Computed values

Task: estimate the PET-OMat-S (machine-learned potential) result for TiAl3-type Pd3In in I4/mmm (+1.5% uniaxial strain along [110]).
Answer: lowest ω_opt(Γ) (< 0 if imaginary) 121.6 cm^-1

Q: What does GGA-PBEsol give for SnMg3SeTe3 in Pmm2?
A: The lowest ω_opt(Γ) (< 0 if imaginary) is 13.50 cm^-1.

Task: estimate the rVV10 result for NbSe2Cl2 in C2/m.
Answer: lowest ω_opt(Γ) (< 0 if imaginary) 70.08 cm^-1

Q: What does r²SCAN give for LiAlSe2 in I-42d (in the unit cell of LiAlS2)?
A: The lowest ω_opt(Γ) (< 0 if imaginary) is 71.10 cm^-1, the average high-frequency dielectric constant is 4.831, the long-wavelength index of refraction (isotropic average) is 2.198 and the Δn (n_e − n_o) is 0.021.

Task: estimate the HSE result for CdO in Fm-3m (+2.4% biaxial strain in the (001) plane, other dimensions held).
Answer: lowest ω_opt(Γ) (< 0 if imaginary) 183.2 cm^-1

Q: What does r²SCAN give for Ba4SeTe3 in Pmmm?
A: The lowest ω_opt(Γ) (< 0 if imaginary) is 44.15 cm^-1, the average high-frequency dielectric constant is 5.192 and the long-wavelength index of refraction (isotropic average) is 2.279.

Q: What does GGA-PBEsol give for ZnCd4S2Te3 in R3m?
A: The lowest ω_opt(Γ) (< 0 if imaginary) is 21.93 cm^-1.

Q: What does GGA-PBEsol give for CaZn2GeSi in I-4m2?
A: The lowest ω_opt(Γ) (< 0 if imaginary) is -45.98 cm^-1.

Task: estimate the r²SCAN result for Ir4GeSi in P4/mmm.
Answer: lowest ω_opt(Γ) (< 0 if imaginary) 101.6 cm^-1

Q: What does rigid-ion Morse (force field) give for ZnSiO3 in R32?
A: The lowest ω_opt(Γ) (< 0 if imaginary) is 146.0 cm^-1.

Q: What does MACE-MPA-0 (machine-learned potential) give for CoNi3Pd2 in P3m1 (in the unit cell of CoNi3Cu2)?
A: The lowest ω_opt(Γ) (< 0 if imaginary) is 70.51 cm^-1.

Task: estimate the DFT-LDA result for WRu2Zn in Fm-3m (under 10 GPa pressure).
Answer: lowest ω_opt(Γ) (< 0 if imaginary) 152.2 cm^-1

Q: What does r²SCAN give for Al8P4As3Sb in P3m1 (-1.5% [11-20] uniaxial strain)?
A: The lowest ω_opt(Γ) (< 0 if imaginary) is 36.33 cm^-1.

Q: What does r²SCAN give for Al3BNP3 in Cm (under 6 GPa pressure)?
A: The lowest ω_opt(Γ) (< 0 if imaginary) is 109.9 cm^-1.

Task: estimate the GGA-PBEsol result for InGa3As4 in Pmm2 (biaxially strained by +0.5% in the (010) plane).
Answer: lowest ω_opt(Γ) (< 0 if imaginary) 53.88 cm^-1

Task: estimate the GGA-PBEsol result for Al4PtNi in Cmmm.
Answer: lowest ω_opt(Γ) (< 0 if imaginary) 90.34 cm^-1

Task: estimate the MACE-MPA-0 (machine-learned potential) result for Mg2Hg2SeTe3 in P3m1 (in the unit cell of Cd2Hg2SeTe3).
Answer: lowest ω_opt(Γ) (< 0 if imaginary) 23.56 cm^-1

Q: What does r²SCAN give for ZrTi2CuN in P4/mmm?
A: The lowest ω_opt(Γ) (< 0 if imaginary) is 102.7 cm^-1.

Q: What does r²SCAN give for Ni2In-type MnCoGe (+2.4% biaxial strain in (10-10), no Poisson relaxation)?
A: The lowest ω_opt(Γ) (< 0 if imaginary) is -119.4 cm^-1.

Task: estimate the MEAM (force field) result for VPd in Pmma (-0.75% [100] uniaxial strain).
Answer: lowest ω_opt(Γ) (< 0 if imaginary) 118.4 cm^-1

Q: What does PET-OMat-S (machine-learned potential) give for cubic Laves phase NbCr2 (+2.4% strain along the [110] axis, no transverse cell relaxation)?
A: The lowest ω_opt(Γ) (< 0 if imaginary) is 178.1 cm^-1.

Q: What does HSE give for BeCdSi2As4 in I-4 (-1.5% [001] uniaxial strain)?
A: The lowest ω_opt(Γ) (< 0 if imaginary) is 78.68 cm^-1.

Q: What does GGA-PBEsol give for HfNb2N3 in P-6m2?
A: The lowest ω_opt(Γ) (< 0 if imaginary) is 68.75 cm^-1, the phonon-limited basal-plane resistivity at 300 K is 25.84 μΩ cm, the phonon contribution to the c-axis resistivity at 300 K is 42.27 μΩ cm, the electron-phonon coupling strength λ is 0.325 and the conduction-electron mean free path at 300 K is 7.592 nm.

Task: estimate the r²SCAN+D3(BJ) result for Hf3SSe2Te3 in P3m1 (biaxially strained by -1.5% in the (0001) plane).
Answer: lowest ω_opt(Γ) (< 0 if imaginary) 17.47 cm^-1